First-principles data

According to harmonic transition-state theory on RPBE//rev-vdW-DF2, the dissociation of adsorbed SiH3SiH2SiH2 to adsorbed SiH3SiH2 and SiH2 on Sc/Si-terminated ScSi(010) (c < a < b setting) (remark: an adsorbate has partly split) has a log10 of the rate constant of the forward reaction in s⁻¹ at 200 °C of 6.4, a log10 of the rate constant of the forward reaction in s⁻¹ at 300 °C of 7.5 and a log10 of the rate constant of the forward reaction in s⁻¹ at 400 °C of 8.4.